Computed values

HISS+SOC gives the (010) surface of Cs2Li3Br5 (space group C2/m) (6.5 Å film) an electron affinity of 1.38 eV. r2SCAN+rVV10 predicts that the (100) surface plane of trirutile-type NiTa2O6 (9.5 Å thick layer) has an electron affinity of 5.39 eV. PBEsol predicts that the (010) surface plane of alpha-Cu2V2O7 (15.2 Å thick layer) (remark: not the ground state) has a surface energy σ of 0.41 J/m2. r2SCAN+D3(BJ) predicts that the (010) surface plane of Cs2CaCd2S4 (space group C2/m, No. 12) (4.2 Å thick layer) has an electron affinity of 2.19 eV. r2SCAN predicts that a neutral Sc vacancy in Ba2ScPbO6 (space group Fm-3m) (40-atom cell, from the pure elements) has a formation enthalpy of 15.03 eV. HSE06 gives the Mn_{Ir} defect (4-fold site) in Ca2Ir3PtSi4 (space group C222, No. 21) (sublattice concentration 1/9) a mean density of states in a window of roughly ±0.4 eV centred on EF of 0.383 states/eV per atom, a spin polarization near EF of -1.14 %, a M_tot per cell of 4.14 μ_B and a largest local magnetic moment (spin contribution) of 4.181 μ_B. r2SCAN gives the (001) surface plane of MoSi2O6 (space group C2/c, No. 15) (7.3 Å thick layer) a surface energy σ of 2.11 J/m2. HSE03 gives Mg4Pd5Au (space group P4/mmm, No. 123) a theoretical bandgap energy of 0.00 eV.